compound	symmetry	method	TCR at room temperature [% per K]	ρ(77 K) [μΩ·cm]	8 nm wire resistivity at room temperature along the best of three axes [μΩ·cm]	electronic mean free path λ at room temperature weighted by contribution to the current [nm]	Drude momentum relaxation time at room temperature [fs]	κ_el at room temperature from the Wiedemann–Franz relation [W/mK]
Sc3Cu4Ge4	Immm	r2SCAN meta-GGA	0.37	2.9	35	16	25	37
γ-Nb4N3	I4/mmm	r2SCAN meta-GGA	0.38	5.3	46	3.4	4.5	20
YZr2N3	I4/mmm	r2SCAN meta-GGA	0.42	2.2	32	5.2	5.5	32
Y2Mg2Ru	I4/mmm	r2SCAN meta-GGA	0.36	1.9	18	14	20	60